Simulation summary

ordered AgBS<sub>1.5</sub>Se<sub>0.5</sub> (P1, No. 1) (P1-type order, 42% pairs of dissimilar atoms) was studied in DFT-PBEsol, where its energy of formation equals -0.23 eV per atom.
C6H6N4O2 (P-1) (at 4 GPa) was studied in r²SCAN+D3(BJ)-ATM (remark: doubtful), where its hole mass (harmonic mean over directions) equals 4.168 m_e.
Within r²SCAN+SOC, Nb2RuIrO8 (Imm2) (+1.5% biaxial strain in the (001) plane, other dimensions held) is found to have a net moment of 0.08 μB per atom.
LiFeI<sub>4</sub> (P2/m, No. 10) (spins antiparallel between neighbouring (001) planes) was studied in vdW-DF-cx (remark: doubtful: a label or description may not fit the structure that was computed), where its largest spin moment on one atom equals 3.465 μB.